Simulation summary

At the r²SCAN level, the (0001) facet of β-Ca3N2 shows a surface energy per unit area of 0.86 J/m2. At the r²SCAN level, the (010) facet of BaTiS3 in Pnma shows a surface energy per unit area of 0.40 J/m2. At the r²SCAN level, the (311) facet of ordered In0.125Ga0.875As in F-43m shows a surface energy per unit area of 0.84 J/m2. At the r²SCAN level, the (001) surface of Tl2W2O7 in P-1 shows a surface energy per unit area of 0.14 J/m2. According to r²SCAN, the (210) facet of Ge2SiO6 in P4_2/mnm has a surface energy per unit area of 1.47 J/m2. According to r²SCAN, the (101) facet of Sr4Ca4Ti3Ge5O24 in I4_1/a (remark: may be polar) has a surface energy per unit area of 1.32 J/m2. According to r2SCAN+rVV10, the (20-1) facet of TaOI2Br in Cm has a surface energy per unit area of 0.12 J/m2. At the r²SCAN level, the (011) facet of La2Mo2O9 in P1 shows a surface energy per unit area of 0.59 J/m2. At the r²SCAN level, the (110) facet of W2MnB2 in P4/mbm shows a surface energy per unit area of 3.57 J/m2. At the r²SCAN level, the (0001) facet of Be19B2C9 in R3m shows a surface energy per unit area of 1.35 J/m2. According to r²SCAN, the (20-21) facet of Fe4SiAs3 in P6_3/mmc has a surface energy per unit area of 0.97 J/m2. According to r²SCAN, the (10-1) facet of Be4Ga2Ge3SiN10 in C2 has a surface energy per unit area of 2.27 J/m2. At the GGA-PBEsol level, the (311) facet of Fe6Al2C in Fm-3m shows a surface energy per unit area of 2.63 J/m2. At the r2SCAN+rVV10 level, the (10-10) surface of KSnAs in P63mc shows a surface energy per unit area of 0.56 J/m2. At the r2SCAN+rVV10 level, the (11-20) facet of Nb3TeI6Br in P3m1 shows a surface energy per unit area of 0.56 J/m2. At the r²SCAN level, the (001) facet of Rb3AsTeSeS2 in P2_1/c shows a surface energy per unit area of 0.19 J/m2. According to r²SCAN, the (01-13) surface of ScW2Re2C4 in P3m1 has a surface energy per unit area of 2.70 J/m2. According to r²SCAN, the (110) facet of BeSnAsP in Cc (remark: may be polar) has a surface energy per unit area of 0.98 J/m2. At the r²SCAN level, the (111) facet of La2Tc2O7 in Fd-3m (remark: may be polar) shows a surface energy per unit area of 1.20 J/m2. At the r²SCAN level, the (103) facet of Hf2TaC2N in Immm shows a surface energy per unit area of 1.80 J/m2. According to GGA-PBEsol, the (10-10) facet of BaCoPd4 in P-6m2 has a surface energy per unit area of 1.30 J/m2. At the r²SCAN level, the (116) surface of CrRu4Ga3 in I4/mmm shows a surface energy per unit area of 2.22 J/m2. According to r²SCAN, the (001) facet of Mn3Co in P4_2/mnm has a surface energy per unit area of 1.96 J/m2. According to r²SCAN, the (111) facet of MnGaN2 in I-42d has a surface energy per unit area of 1.51 J/m2. At the r²SCAN level, the (012) facet of CrRuP in Pnma shows a surface energy per unit area of 2.05 J/m2. At the r2SCAN+rVV10 level, the (100) facet of SbO(PO4) in C2/c shows a surface energy per unit area of 1.33 J/m2. According to r²SCAN, the (120) surface of NaCr4N4 in I4/m has a surface energy per unit area of 1.22 J/m2. According to r²SCAN, the (10-14) surface of MgNi3S4 in R-3m has a surface energy per unit area of 0.72 J/m2. According to r²SCAN, the (011) facet of HfTi2Cr3Ge3 in Pnma has a surface energy per unit area of 1.87 J/m2. According to r2SCAN+rVV10, the (101) facet of BaMgSe2 in Pnma (remark: perhaps lowered by a distortion) has a surface energy per unit area of 0.61 J/m2. According to r²SCAN, the (331) facet of Ba2ZnUO6 in Fm-3m (remark: may be polar) has a surface energy per unit area of 1.00 J/m2. At the r²SCAN level, the (110) surface of Cs2AgAu in Fm-3m shows a surface energy per unit area of 0.17 J/m2.